Calculated properties

transition-state theory on HSE06-D3(BJ)//r2SCAN+rVV10 predicts that bis(diethylamino)silane adsorbed on a full inhibitor layer of (dimethylamino)trimethylsilane (bound by SiMe3(NMe2) + H* → SiC3H9* + C2H7N; 0.7 per nm²) on methylated amorphous SiO2 as a model for SiOCH, with 2.8 Si–CH3 nm⁻² and 1.4 OH nm⁻² (1.45 nm² cell) (remark: not checked against measurements; one patch of a glass that a learned potential made; the slab may have a lower form; with estimated vibrations) has an Arrhenius parameter Ea of molecular desorption at 250 °C of 0.76 eV, a common logarithm of k_des in s⁻¹ for the molecularly adsorbed species leaving intact at 150 °C of 9.8, a common logarithm of k_des in s⁻¹ for the molecularly adsorbed species leaving intact at 250 °C of 11.6 and a common logarithm of k_des in s⁻¹ for the molecularly adsorbed species leaving intact at 350 °C of 12.7.